Calculated properties

r²SCAN predicts that fcc titanium has a density of states within about 0.2 eV of the Fermi level of 1.572 states/eV per atom, a mean Fermi velocity of 3.454 10⁵ m/s, a shear modulus (Hill average) of 39.80 GPa, a Young's modulus (Hill average) of 106.8 GPa, an elastic constant C11 of 136.1 GPa and an elastic constant C12 of 100.0 GPa. In the lab, Ti (P63/mmc) shows a shear modulus of 44.8 GPa (polycrystal, annealed) and a Young's modulus of 107 GPa (>99% pure).